Simulation summary

* Rh(100) slab with a CN adsorbate layer, 1.16 nm² surface supercell: rev-vdW-DF2 Ē_f per adsorbate (θ = 13.8 nm⁻², zero of energy: CH<sub>4</sub>(g), NH<sub>3</sub>(g), H<sub>2</sub>(g)) 3.12 eV